Task: estimate the DFT (LDA) result for rutile vanadium(IV) oxide (space group P4₂/mnm, #136).
Answer: density of states within about 0.2 eV of the Fermi level 0.565 states/eV per atom, spin polarisation near the Fermi level 65.55 % and largest spin moment on one atom 0.931 μB

Task: estimate the PBE+D3(BJ) result for hexagonal InBi (indium monobismuthide) (space group P6₃/mmc, #194).
Answer: density of states within about 0.2 eV of the Fermi level 0.593 states/eV per atom

Task: estimate the DFT-r2SCAN result for a (100)-oriented surface of tetragonal SrCu₂Sb₂ (space group P4/nmm, #129) (4.5 Å film).
Answer: density of states within about 0.2 eV of the Fermi level 0.377 states/eV per atom

Q: What does DFT-PBE give for the (10-10) surface of Y2CO (space group R-3m) (4.0 Å film)?
A: The density of states within about 0.2 eV of the Fermi level is 0.513 states/eV per atom.

Q: What does WC give for a (001)-oriented surface of orthorhombic Co₂NiSi₆ (space group Immm, #71) (16.8 Å film)?
A: The density of states within about 0.2 eV of the Fermi level is 0.353 states/eV per atom.

Task: estimate the DFT-PBEsol result for a (110)-oriented surface of cubic CoCuAl (space group F4̄3m, #216) (5.8 Å film).
Answer: density of states within about 0.2 eV of the Fermi level 1.258 states/eV per atom

Task: estimate the DFT (LDA) result for a (010)-oriented surface of orthorhombic VCrAs₂ (space group Pmc2₁, #26) (12.3 Å film).
Answer: density of states within about 0.2 eV of the Fermi level 0.696 states/eV per atom

Q: What does revPBE give for a (001)-oriented surface of tetragonal tungsten silicide (space group I4/mmm, #139) (11.7 Å film)?
A: The density of states within about 0.2 eV of the Fermi level is 0.474 states/eV per atom.